{"compound": "Hf2Mo", "space_group": "C2/m, no. 12", "method": "rMS-RPBEl", "electronic DOS in a window of about ±0.2 eV centered on the Fermi energy [states/eV per atom]": 0.874}
{"compound": "CrIrTe", "space_group": "Cmcm, no. 63", "method": "HSE06+D3(BJ)", "electronic DOS in a window of about ±0.2 eV centered on the Fermi energy [states/eV per atom]": 0.222, "shear modulus (VRH average) [GPa]": 74.09, "modulus of elasticity (Hill average) [GPa]": 174.6, "polycrystalline Poisson's ratio ν (Hill average)": 0.178}
{"compound": "PdTe5", "space_group": "Cmmm, no. 65", "method": "DFT-r2SCAN", "remark": "doubtful", "electronic DOS in a window of about ±0.2 eV centered on the Fermi energy [states/eV per atom]": 0.291}
{"compound": "Bi2SbGaTe6", "space_group": "R3m", "method": "rVV10", "electronic DOS in a window of about ±0.2 eV centered on the Fermi energy [states/eV per atom]": 0.196}
{"compound": "Au6InSb", "space_group": "Pmm2, no. 25", "system": "uniaxial strain ε = -1.5% along [100]", "method": "DFT-r2SCAN", "remark": "doubtful: the k-mesh, or the interpolation on it, may be too coarse", "electronic DOS in a window of about ±0.2 eV centered on the Fermi energy [states/eV per atom]": 0.301}
{"compound": "PbHg2ZnSe4", "space_group": "Pm, no. 6", "method": "optB88-vdW", "electronic DOS in a window of about ±0.2 eV centered on the Fermi energy [states/eV per atom]": 0.098}
{"compound": "Fe4Cd3Ge", "space_group": "P4/mmm, no. 123", "system": "in the Fe4Al3Ge lattice", "method": "DFT-PBEsol", "electronic DOS in a window of about ±0.2 eV centered on the Fermi energy [states/eV per atom]": 0.848, "electron spin polarization in an energy window around EF [%]": -53.57, "shear modulus (VRH average) [GPa]": 98.12, "modulus of elasticity (Hill average) [GPa]": 268.9, "c11 [GPa]": 380.7, "c12 [GPa]": 325.7}
{"compound": "Ca4CuO5", "space_group": "I4/m, no. 87", "method": "DFT-PBEsol", "electronic DOS in a window of about ±0.2 eV centered on the Fermi energy [states/eV per atom]": 0.333, "electron spin polarization in an energy window around EF [%]": -95.58, "largest atomic spin magnetic moment [Bohr magnetons]": 0.565}